[HSE06] gallium phosphide (GaP), gold replacing gallium, charge +1, spin 3/2, about Td symmetry, nucleus: P with 4 Ga at 2.36 Å, 9.74 Å from the atom with the most spin, mean of 12 alike (remark: the ground state is unsure; the isotropic part lacks core polarization): ³¹P isotropic hyperfine interaction a_iso = 2.73 MHz, ³¹P dipolar HFC A_dip (A∥ = A_iso + 2A_dip) = 1.09 MHz